Formula & Space group & Case & Functional & Remark & Result \\
\hline
MgZn3Se4 & P-43m & interstitial Ar, an ordered alloy & r2SCAN with HSE06 band edges & the carriers may be the host's own; a lower state may be missing; a further charge may be stable & lowest stable charge 0.00 e \\
Ir(cyclo[CH2CH2CHCHCH2CHCHCH])(EtCp) adsorbed on Ir(100) & - & - & rev-vdW-DF2 & an adsorbate's ring lies on the surface, and has nearly left its metal & net Bader charge on the adsorbate -0.10 e; work function change on adsorption (one adsorbate per 1.86 nm²) -1.23 eV; highest harmonic wavenumber of the adsorbate 3035 cm-1 \\
an O vacancy near the interface of HfO2/SiO2 on Si(001) & - & 0.1 Å into the amorphous HfO2 from interface 3, the second interface of SiO2 with HfO2, at a site bonded to 2 Hf + 1 Si & r²SCAN & one site in one model; a metastable level in HSE06; a lower structure may be missing; the same calculation in HSE06 missed its lab check & transition level above valence band of Si (+2/+1) 0.74 eV \\
bare Mo(110) & - & Cl atom (in Cl3OW; bonded to W, and to 3 Mo of the surface) of reacted WOCl4 (split into Cl3OW (on Mo) and Cl (on Mo)), coverage 0.89 per nm² & RPBE ΔSCF on r2SCAN+rVV10 geometries & its lab check passed, but had no case like this; other products may be lower & core-level Cl 2p3/2 binding energy (from the Fermi level, calibrated to one measured line) 199.64 eV \\
monoclinic HfO$_2$ & - & Hf-site Si adjacent to Hf-site W, net spin 1 μB at charge -1 and 2 μB at charge -2, in a metastable form at charge -1 & r²SCAN & may be a broken-symmetry spin state; this method missed its lab check & transition level above valence band (-1/-2) 4.11 eV; transition level below conduction band (-1/-2) 0.48 eV \\
decomposition of surface-bound H$_2$O$_2$ to surface-bound OOH and H on Rh(111) with 3.0 coadsorbed PF$_3$ per nm² & - & 1.01 nm² cell & optB88-vdW//rev-vdW-DF2 & the same calculation in rev-vdW-DF2 missed its lab check on clean surfaces' barriers; any barrier to entering the layer is left out; only an estimate, as no saddle converged; further bonds break past the saddle & energy of the transition state relative to the gas-phase reactant -0.23 eV \\
Al7 B1 N8 & No. 8 & Al-site Pd, an ordered alloy, on the 4b site with 4 N neighbours at a mean 1.90 Å & r²SCAN & this charge state isn't settled & distance from the Pd atom to its nearest neighbour, N (charge -1) 2.10 Å; displacement of the Pd atom from the lattice site (charge -1) 0.32 Å \\
α-cristobalite SiO2(101) with 4.9 single silanols per nm² & - & etch step (*CH2)Si(CH3)3 + HF(g) → *CH3 + SiF(CH3)3(g) (HF breaking the last Si-C back bond), 1.63 nm² cell & HSE06-D3(BJ)//r2SCAN+rVV10 & - & lowest unoccupied level of the slab (after the step, with any gaseous product gone, relative to vacuum) -1.33 eV \\
non-crystalline In–Ga–Zn oxide with [In]:[Ga]:[Zn] = 1:2:1 & - & Ga atom (bonded to 4 O at 1.84 to 1.92 Å), defect-free, quenched sample 8 & r2SCAN with semicore states & such values missed their lab check; a learned potential made the glass & quadrupole coupling C_Q of ⁷¹Ga 18.6 MHz \\
aqueous half-reaction [WOF$_3$(H$_2$O)$_2$] + e⁻ ⇌ [WF$_3$(OH)$_2$(H$_2$O)]⁻ & - & - & LC-ωPBE-D3(BJ)/SMD//B3LYP-D4 with no outer waters and a literature proton hydration energy & the same calculation in ωB97M-V/SMD missed its lab check; the method's mean absolute error on like measurements is 0.44 V; a species may have a lower form & standard reduction potential vs SHE -0.94 V \\
tetragonal (P42/nmc) HfO2 with Mg on 3.12% of the cation sites and Nb on 6.25% of the cation sites & - & stress-free, one quasi-random Hf29Nb2MgO64 cell & HSE06 & not checked against measurements; the tetragonal cell is distorted, and is tetragonal only on average & theoretical band gap (counting any defect levels) 5.17 eV \\
a-In-Ga-O (cation ratio In:Ga = 1:5) & - & O atom (bonded to 3 Ga; 3.12 Å from the defect) at interstitial H (charge -1; as a hydroxyl; nearest metals Ga at 2.5 Å, Ga at 2.5 Å, Ga at 2.6 Å, Ga at 2.6 Å and Ga at 3.0 Å) & HSE06 on r2SCAN geometries & such values missed their lab check; a learned potential made the glass; metals trap two of the electrons, and in HSE06 such forms are almost never as stable as charge +1 & quadrupole coupling C_Q of ¹⁷O 5.25 MHz \\
MnP-type RhSi(011), Si termination, with N in a subsurface interstitial site & - & axes b < a < c, the most weakly bound atom of an adsorbed layer of 10.1 N atoms/nm² (8 per cell), with the others left on the surface, most stable site up to 2.15 Å deep & rev-vdW-DF2 & a whole plane shifted sideways, so it may depend on the slab's size; in this small cell a structure with slid planes lies lower & vibrational frequency of N in the fixed host (lowest of three modes) 399 cm⁻¹; vibrational frequency of N in the fixed host (middle of three modes) 585 cm⁻¹; vibrational frequency of N in the fixed host (highest of three modes) 774 cm⁻¹ \\
a free-standing (111) film of 6 cation layers cut from polar orthorhombic (Pca21) ZrO2 & - & polar axis c, with 1 × (OH⁻ added on the positive face and H⁺ added on the negative face), doped with 2 Y for Zr and 1 O vacancy per 46 Å² cell, dopants in the outermost cation layer at the polarization's negative face & LDA on r2SCAN+rVV10 geometries & not checked against measurements; includes a lasting rearrangement of the host; sensitive to the arrangement of H & change on doping in the vacuum-level step (polarization's positive face minus polarization's negative face) 0.67 eV \\
corundum (Al$_2$O$_3$) & - & Al-site Ga adjacent to Al-site Ge, charge 0, spin 1/2, about C3 symmetry, nucleus: Al with 6 O at 1.84 to 1.98 Å, 3.59 Å from the atom with the most spin, mean of 3 alike & r2SCAN on HSE06 geometries & this charge is never the stable one; the isotropic part lacks core polarization & isotropic ²⁷Al hyperfine coupling a 6.78 MHz; axial ²⁷Al hyperfine coupling b (A∥ = a + 2b) 0.59 MHz \\
free-standing (001) slab of polar orthorhombic (Pca21) Hf$_{0.5}$Zr$_{0.5}$O$_2$ with 6 cation layers & - & polar axis c, Hf and Zr in alternate planes, 1×2 cell, with 2 × (OH⁻ added on the positive face and H⁺ added on the negative face), doped with 2 In for Hf and 1 O vacancy per 53 Å² cell, dopants in the outermost cation layer at the polarization's positive face & r2SCAN+rVV10 & this method missed its lab check; includes a lasting rearrangement of the host; includes a rearrangement of a face with the dopants in the middle & segregation energy from the film's middle (negative if favorable) -0.236 eV per In \\
monoclinic ZrO2 & P21/c & Ge on Zr's site next to Nb on Zr's site, charge -2, spin 1/2, about C1 symmetry, nucleus: Nb with 7 O at 2.00 to 2.28 Å, part of the defect and with the most spin & DD-PBE0 on HSE06 geometries & transition-metal guests' couplings missed their lab check; much of the isotropic part may be the PAW potential's error; the PAW potential put a test molecule's isotropic part far off; the orbital term is left out, and may be large & isotropic ⁹³Nb hyperfine coupling a -240 MHz \\
diffusion of the Si self-interstitial along the coincidence interface of tetragonal MoSi2(110) with N-terminated wurtzite AlN(000-1) & - & matched at 4:9 surface cells, rotated by 0.1°, AlN strained by -2.8% and -3.1% & RPBE & the same calculation in r2SCAN missed its lab check; an idealized interface & segregation energy from the same defect in bulk MoSi2 (negative if bound) -4.61 eV \\
the first intermediate in the aqueous cleavage of the W-O bond of WO2(OH)-OWO2OH (a cluster model of WO3) by H2PO4⁻ & - & 3 further explicit waters, etchant at 1 mol/L, a path on which the metal first binds the new group; at this point: with the bond whole and a new group other than water on the metal & ωB97M-V/SMD//B3LYP-D4 & - & W-O Wiberg bond order (bond to the leaving group) 0.39; intrinsic atomic orbital charge on the central W 2.06 e; intrinsic atomic orbital charge on the leaving O -0.85 e \\
bimolecular gas-phase exchange BBr$_3$ + SiH$_2$Cl$_2$ → BHBr$_2$ + SiHBrCl$_2$ & - & - & CCSD(T)//ωB97X-D3(BJ) & not checked against measurements; its basis overbinds saddles with such heavy atoms, so the barrier is probably too low & activation enthalpy at 298 K (from separated reactants, singlet path) 84.6 kJ/mol \\
antipolar orthorhombic (Pbca) ZrO2 with Zn on 6.25% of the cation sites and Mo on 6.25% of the cation sites & - & stress-free, one quasi-random Zr28Zn2Mo2O64 cell & r2SCAN+rVV10 & - & effective coordination number of Zn 5.9; mean bond length of Zn 2.153 Å; effective coordination number of Zr 6.7; mean bond length of Zr 2.143 Å; effective coordination number of Mo 6.4; mean bond length of Mo 1.971 Å \\
interstitial C near the interface of Al2O3 on 4H-SiC(0001) & - & 1.0 Å into the amorphous Al2O3 from interface 1, the Si face, (0001), of 4H-SiC against Al2O3, bonded to 1 O + 1 Si at charge +2, bonded to 1 Al + 1 H + 1 O + 1 Si at charge -2 & HISS & one site in one model; includes a wider rearrangement of the stack; the defect moves or rebonds away from this site; the same calculation in HSE06 missed its lab check & transition level above valence band of 4H-SiC (0/-1) 2.47 eV \\
cuprite Cu$_2$O & - & Cu-site Mg, net spin 1 μB at charge 0 and 0 μB at charge -1, in a metastable form at charge 0 & HISS & such barriers missed their lab check, and real ones can be far lower & Marcus capture barrier (electron capture at charge 0) 0.19 eV \\
N1 W2 & No. 141 & Pd in an interstitial position & RPBE on r2SCAN geometries & not checked against measurements; the host's order may not be its lowest; a lower, disordered structure isn't counted & solution energy (against bulk Pd) 5.06 eV \\
cubic InP & No. 216 & diffusion of P-site As via P vacancies, path: the lowest for long-range travel, charge -1 & DD-r2SCAN & a rival form or path lies close; the same calculation in r2SCAN missed its lab check & lowest principal value of the saddle's elastic dipole less the ground state's orientation average (positive if it expands the crystal) -5.2 eV; middle principal value of the saddle's elastic dipole less the ground state's orientation average (positive if it expands the crystal) 3.0 eV; highest principal value of the saddle's elastic dipole less the ground state's orientation average (positive if it expands the crystal) 11.6 eV \\
amorphous SiO_x network with stoichiometry x = 1.5 (represented by Si$_{44}$O$_{66}$) & - & one N2 molecule, at one cell's lowest site, centred 3.05 Å from the nearest atom of the undisturbed glass, closest contact N to O 2.95 Å & PBE0-D3(BJ) on r2SCAN+rVV10 geometries & not checked against measurements; the glass is a bond-switching model & solution energy (from the free gas, negative if bound) -0.28 eV \\
rhombohedral BaTiO$_3$ & - & Ni in an interstitial position & G₀W₀@r2SCAN + r2SCAN relaxation energies & a lower state may be missing; less sure for a partly filled d or f shell; the host's gap is unsure; not converged with the cell's size; not checked against measurements & transition level above valence band (+3/+2) 0.81 eV; transition level above valence band (+1/0) 3.75 eV \\
cubic Y$_2$O$_3$ & - & Y-site Ca adjacent to Y-site Ge, in its lowest form at each charge & DD-r2SCAN & the supercell may bias an open shell's anisotropy; not checked against measurements & slope of the formation energy with tensile biaxial strain in the (001) plane (charge +1, Fermi level at the valence band top, minimum over orientations) 33 meV/%; slope of the formation energy with tensile biaxial strain in the (001) plane (charge +1, Fermi level at the valence band top, maximum over orientations) 93 meV/%; slope of the formation energy with tensile strain under uniaxial stress along [110] (charge +1, Fermi level at the valence band top, minimum over orientations) -4 meV/%; slope of the formation energy with tensile strain under uniaxial stress along [110] (charge +1, Fermi level at the valence band top, maximum over orientations) 46 meV/% \\
near-interfacial O vacancy in the Al$_2$O$_3$/In$_{0.5}$Ga$_{0.5}$As(001) heterostructure (As-terminated substrate) & - & 3.6 Å into the amorphous Al2O3 from interface 2, the lower As-terminated (001) face of In0.5Ga0.5As against Al2O3, at a site bonded to 3 Al & HSE06 & one site in one model; one charge is only metastable; the glass itself may hold the carrier; includes a wider rearrangement of the stack; not converged with the cell's size; a lower structure may be missing; this method missed its lab check & transition level above valence band of In0.5Ga0.5As (+2/0) 0.96 eV; transition level below conduction band of In0.5Ga0.5As (+2/0) -0.44 eV; transition level above valence band of amorphous Al2O3 (+2/0) 4.68 eV; transition level below conduction band of amorphous Al2O3 (+2/0) 0.75 eV \\
V2AlC & P63/mmc & Na on Al's site & RPBE on r2SCAN geometries & not checked against measurements & solution energy (against bulk Na and bulk Al) 3.02 eV \\
AuAl2 & Fm-3m & P trapped at a vacancy of Au, P next to 8 Al, including the vacancy's formation, P taken from PH3 with release of H2, removed Au referred to the pure element & PBEsol on rescaled r2SCAN geometries & not checked against measurements & solution energy (without zero-point energy) 1.00 eV; solution energy (with zero-point energy from r2SCAN) 0.81 eV \\
Al3 Ga1 P4 & No. 215 & Co in an interstitial position, an ordered alloy & r2SCAN with HSE06 band edges & a lower state may be missing; such peaks were too low in GaN & emission peak if radiative (hole capture at charge 0) 1.36 eV \\